Calculated properties

HSE06 gives Li2Mg2InGaO6 (space group C2, no. 5) a lattice constant a of 5.146 Å, a lattice constant b of 9.068 Å, a lattice constant c of 5.133 Å, a density of 4.999 g/cm³, a mean distance to the nearest neighbour of 2.046 Å and a β of the conventional cell of 107.9 °.
r2SCAN predicts that Mg5S3Te2 (space group I-4m2, no. 119) has a density of 2.950 g/cm³, a mean distance to the nearest neighbour of 2.566 Å, a lattice constant a of 4.278 Å, a lattice constant c of 29.09 Å and a mean distance from the Mg site to its 4 nearest neighbours of 2.593 Å.
HISS gives Ba4Ag2AsP (space group P2/m, no. 10) a volume of 40.5 Å³ per atom.
PET-MAD-S 1.6 (machine-learned potential) gives Al4BP5 (space group I-4m2, no. 119) a lowest optical phonon at the zone centre (negative if imaginary) of 111.0 cm⁻¹, a mean lattice thermal conductivity at 300 K of 45.06 W/(m K), a lattice thermal conductivity across the c axis at 300 K of 49.41 W/(m K) and a mean lattice thermal conductivity at 300 K with a single isotope of each element of 45.29 W/(m K).
SCAN0 predicts that BeZn3Se4 (space group I-42m, no. 121) has a volume of 20.9 Å³ per atom.
HSE06 gives PdPtNi2GeSi (space group P4mm) (-1.6% uniaxial strain along [110]) a density of states within about 0.2 eV of the Fermi level of 0.117 states/eV per atom, an energy relative to the unstrained cell of 2.765 meV/atom and a uniaxial stress, positive in tension of -4.336 GPa.
HSE06 gives Cd6Zn2Se5Te3 (space group P3m1, no. 156) a volume of 29.8 Å³ per atom.
rVV10 gives β-krypton(II) fluoride a formation energy of -0.17 eV per atom. In experiments on KrF2 (solid), the formation enthalpy is 15.5 kJ/mol (298 K).
LDA gives PdV (space group Pm-3m, no. 221) a magnetic moment of 0.86 μB per atom.
PET-OMat-S (machine-learned potential) predicts that WPt2 (space group Immm, no. 71) has a volume of 15.5 Å³ per atom.
HSE06+D3(BJ) predicts that AsSCl (space group P3m1, no. 156) has a volume of 21.4 Å³ per atom.
PBEsol gives Cu3Au-type HfIr3 a density of states within about 0.2 eV of the Fermi level of 0.693 states/eV per atom and a mean Fermi velocity of 5.046 10⁵ m/s.